When RuCp2 adsorbed on bare Si(111), with adatoms and rest atoms (2×2) (not dissociated, surface concentration 0.65E14 cm-2) is calculated with r²SCAN+rVV10 (remark: partly dissociated, with a bond stretched by over 18%), the change in vacuum level on adsorption is -0.69 eV.